DFT results

Pd3Au2Al in Cmmm, (010) surface, 12.4 Å film
functional: PET-OMAD-S (machine-learned potential)
surface formation energy: 1.64 J/m2

(111) L12 Rh3Nb surface, 6.7 Å film
functional: r2SCAN+SOC
surface formation energy: 2.57 J/m2

Nb2S in P4/nmm, (100) surface, 6.7 Å film
functional: DFT-PBEsol
surface formation energy: 2.17 J/m2

Pd2Al in Pnma, (001) surface, 3.9 Å film
functional: DFT (LDA)
remark: doubtful: it includes the strain energy of another functional's geometry
surface formation energy: 2.09 J/m2

(010) orthorhombic AgSr4 surface in Fdd2, 11.3 Å film
functional: DFT-r2SCAN
remark: doubtful: it includes the strain energy of another functional's geometry
surface formation energy: 0.47 J/m2

(100) tetragonal Cu2UGe2 surface in I4/mmm, 7.9 Å film
functional: CHGNet 0.3.0 (machine-learned potential)
surface formation energy: 0.91 J/m2

(100) tetragonal MoTa3 surface in I4/mmm, 4.6 Å film
functional: PET-OMAD-S (machine-learned potential)
surface formation energy: 2.65 J/m2

(11-20) trigonal ZnHg2CdS4 surface in P3m1, 4.0 Å film
functional: DFT-PBEsol
surface formation energy: 0.24 J/m2